cubic Mg2AlNbO6 (Fm-3m, no. 225); SevenNet-0 (machine-learned potential); frequency of the highest optical mode at Γ in the computed cell 973.9 cm^-1
HfSi5C6 (R3); PET-OMAD-S (machine-learned potential); minimum optical phonon frequency ω_min at the Γ point (imaginary modes negative) 132.1 cm^-1
rhombohedral Hf2TaC2 (R-3m, no. 166); PBEsol; DOS within ~0.2 eV of EF 0.669 states/eV per atom; c11 379.5 GPa; c12 80.75 GPa; c13 105.3 GPa; c33 363.0 GPa; c44 9.48 GPa
hexagonal HfAuAl (P63/mmc, no. 194); PET-MAD-S 1.6 (machine-learned potential); minimum optical phonon frequency ω_min at the Γ point (imaginary modes negative) -67.23 cm^-1
orthorhombic La3YBi4 (Cmmm, no. 65); HSE06; DOS within ~0.2 eV of EF 0.087 states/eV per atom; VRH shear modulus G 31.14 GPa; E_VRH 78.15 GPa; ν_VRH 0.255; longitudinal sound velocity vl (polycrystalline) 3.458 km/s; transverse elastic wave velocity in the polycrystal 1.984 km/s
rhombohedral GaAlP2 (R3m, no. 160), -0.75% biaxial strain in the (0001) plane; PBEsol; volume 20 Å3/atom
B5N2PAs2 (R3m); rev-vdW-DF2; DOS within ~0.2 eV of EF 0.036 states/eV per atom
trigonal MgAu3In2 (P-3m1, no. 164); HSE06; DOS within ~0.2 eV of EF 0.264 states/eV per atom
hexagonal NaBrF2 (P63/mmc, no. 194); HSE12; calculated band gap 3.6 eV
rhombohedral BaPdCdGa (R3m, no. 160), -1% uniaxial strain along [0001]; HSE06; calculated band gap 0.0 eV
cubic Na3LiBr4 (Pm-3m, no. 221); PET-OMAD-S (machine-learned potential); bulk modulus K 22 GPa
rhombohedral TiSn3S5Se3 (R3m, no. 160); HSE12s; calculated Eg^dir 1.051 eV